Within r2SCAN+rVV10, TiBr₄ on an amorphous SiO₂ film surface with [OH] = 4.1 nm⁻² (adsorbed without dissociation, 0.69/nm²) (remark: one small patch, and a learned potential made the glass; the surface is metastable, as it has a lower form) is found to have a net atoms-in-molecules (Bader) charge on the adsorbate of 0.06 e and a shift in the local vacuum level above the surface upon adsorption of -0.05 eV.